DFT results

r2SCAN+rVV10 gives the band of the O-H stretch of weakly hydrogen-bonded OH bonded to Si (the higher in wavenumber of 2 such; 2 modes per cell) at the reacting site before the step Zr-O-H* + HfCl4 → Zr-O-HfCl3* + HCl (earlier: ZrCl4 binds at O-H and loses Cl as HCl, then H2O replaces the grafted group's Cl with OH, releasing HCl (three times)) on (101) surface of α-cristobalite SiO<sub>2</sub> with 4.9 Q³ silanols/nm² (1.6 nm² supercell) (remark: such values missed their lab check in r2SCAN+rVV10) a harmonic wavenumber of the band's lowest mode of 3748 cm-1, a harmonic wavenumber of the band's highest mode of 3775 cm-1, a harmonic wavenumber (as seen by a field normal to the surface) of 3751 cm-1 and a harmonic wavenumber (as seen by a field parallel to the surface) of 3762 cm-1. r2SCAN+rVV10 predicts that the band of the antisymmetric deformation of CH3 bonded to In (mixed with the antisymmetric deformation of CH3 bonded to Ru; 4 modes per cell) at the reacting site after the step InMe3 → InMe2* + Me* on Ru(0001) with 0.25 ML of O in hcp hollows, (2×2) (1.0 nm² supercell) (remark: such values missed their lab check in r2SCAN+rVV10; the product may have lower forms) has a harmonic wavenumber of the band's lowest mode of 1426 cm-1 and a harmonic wavenumber of the band's highest mode of 1435 cm-1. r2SCAN+rVV10 gives the band of the torsion of OH bonded to Si (2 modes per cell) at the reacting site after the step O-H* + HfCl4 → O-HfCl3* + HCl on OH-functionalized Si(111) surface with one group bonded to each top-layer Si (1.2 nm² supercell) (remark: an idealized termination; the product may have lower forms) a harmonic wavenumber of the band's lowest mode of 489 cm-1 and a harmonic wavenumber of the band's highest mode of 522 cm-1.